crystal, symmetry, case, method, remark, result
α-quartz SiO2, P3221, "F on O's site next to Hf on Si's site, charge -1", DFT-r2SCAN, -, net atomic charge from Bader analysis for one O atom 3.3 Å from the center of the defect -1.62 e; mean Bader charge per atom for 2 O atoms lying 3.4 Å from the defect center -1.62 e; net atomic charge from Bader analysis for one Si atom 3.4 Å from the center of the defect 3.23 e; mean Bader charge per atom for 2 O atoms lying 3.5 Å from the defect center -1.62 e; net atomic charge from Bader analysis for one O atom 3.6 Å from the center of the defect -1.61 e; net atomic charge from Bader analysis for one Si atom 3.9 Å from the center of the defect 3.23 e
"hydroxylated monoclinic HfO2(-111), with 2.3 terminal OH and 2.3 bridging OH per nm²", -, "surface O atom (bonded to Hf, and to C of the adsorbate; level with the adsorbate-free surface's top heavy atom) beside intact adsorbed acetylacetone (enol), coverage 0.76 per nm²", r2SCAN on r2SCAN+rVV10 geometries, "at best metastable, as a reacted form is lower; a bond of the surface opens", "net Bader charge of the oxygen atom in the ground state -1.25 e; Bader charge on O in the core-hole state, including the charge of the hole -0.74 e"